Calculated properties

formula	space group	theory	tuned share of exact exchange at short range [%]	spread of the Wannier function that it's tuned on [Å²]
monoclinic In3AsSe3	Cm, no. 8	an optimally tuned hybrid (PBE-based)	33.5	2.21
orthorhombic SrBa2Te3	Immm, no. 71	an optimally tuned hybrid (PBE-based)	41.8	3.31
A-type lanthanum oxide	-	an optimally tuned hybrid (PBE-based)	22.1	1.50
tetragonal LiBSe2	I-42d, no. 122	an optimally tuned hybrid (PBE-based)	34.4	2.16
hexagonal CuLuO2	P63/mmc, no. 194	an optimally tuned hybrid (PBE-based)	31.5	0.72
tetragonal Au2BaO2	I41/amd, no. 141	an optimally tuned hybrid (PBE-based)	31.6	1.18
tetragonal AlCuSi2As4	I-4, no. 82	an optimally tuned hybrid (PBE-based)	26.3	3.09
CsAgTe	P63/mmc	an optimally tuned hybrid (PBE-based)	38.4	3.75
rhombohedral Zn2CuYTe4	R3m, no. 160	an optimally tuned hybrid (PBE-based)	36.4	3.26
cubic Hf3SiO8	P-43m, no. 215	an optimally tuned hybrid (PBE-based)	26.3	1.18
La4Si2O7S3	I41/amd	an optimally tuned hybrid (PBE-based)	33.1	2.37
cubic cesium potassium antimonide	-	an optimally tuned hybrid (PBE-based)	31.5	4.83